DFT results

- Mn₃Fe₂Ni₅ [P4/mmm, No. 123], +0.75% biaxial strain parallel to (001): DFT-LDA density of states N(E) averaged over approximately EF ± 0.2 eV 0.993 states/eV per atom, degree of spin polarisation around EF -56.94 %, largest on-site spin moment 3.409 μB
- Sr₂MnFeO₆ [P4/mmm, No. 123], +1.5% biaxial strain parallel to (001): r²SCAN+rVV10 (remark: doubtful) density of states N(E) averaged over approximately EF ± 0.2 eV 0.100 states/eV per atom, degree of spin polarisation around EF 57.53 %